| crystal | space group | functional | calculated absorption onset relative to the band gap [eV] | absorption threshold for vertical transitions at α = 10 μm⁻¹ [eV] | direct absorption coefficient at 589 nm [per μm] | photovoltaic efficiency limit of a 0.5 μm film from direct optical transitions [%] |
|---|---|---|---|---|---|---|
| Na2MnTi2Se6 | C2/m | r²SCAN shifted to the HSE06 gap | 0.08 | 1.05 | 21 | 28.3 |
| ordered W0.875Mo0.125Se2 | P-6m2 | r²SCAN+rVV10 shifted to the HSE06 gap | 0.45 | 2.12 | 9.4 | 18.2 |
| Na3Pb2USe6 | C2/m | r²SCAN+rVV10 shifted to the HSE06 gap | 0.15 | 2.50 | 3.2 | 22.9 |
| K5Tl3O | Cmcm | r²SCAN shifted to the HSE06 gap+SOC | 0.26 | 0.87 | 54 | 8.5 |
| Ca2BiTaO6 | P2_1/m | r²SCAN shifted to the HSE06 gap | 0.16 | 3.75 | 0.00 | 5.7 |
| frohbergite (iron ditelluride) | - | r²SCAN shifted to the HSE06 gap | 0.65 | 1.82 | 25 | 17.5 |
| MgUI6 | P-31m | r²SCAN+rVV10 shifted to the HSE06 gap | 0.24 | 3.77 | 0.00 | 6.6 |
| Ba4FeTa10O30 | Imm2 | r²SCAN+U shifted to the HSE06 gap | 1.38 | 4.46 | 0.00 | 0.9 |